## Ca3Ag3PBi2 [P-6, No. 174]
DFT (LDA) results
remark: doubtful
elastic constant C44: 38.68 GPa
Poisson's ratio (Hill average): 0.290
longitudinal speed of sound in a polycrystal: 3.894 km/s
transverse speed of sound in a polycrystal: 2.117 km/s
elastic Debye temperature: 248.9 K

## Ni4CuAl5 [P-6m2]
MACE-MPA-0 (machine-learned potential) results
elastic constant C44: 78.54 GPa

## ordered In0.5Al0.25Ga0.25Sb [P3m1, No. 156]
PET-OMAD-S (machine-learned potential) results
elastic constant C44: 19.38 GPa

## Y-Bi compound Y5Bi3 [P63/mcm, No. 193]
PET-OMAD-S (machine-learned potential) results
elastic constant C44: 29.55 GPa